{"compound": "CaI2O6", "space_group": "P21/c", "method": "r2SCAN+rVV10", "mean atomic volume [Å3/atom]": 15.3}
{"compound": "Hf3TaC4", "space_group": "Pm-3m", "method": "r2SCAN", "mean atomic volume [Å3/atom]": 12.1}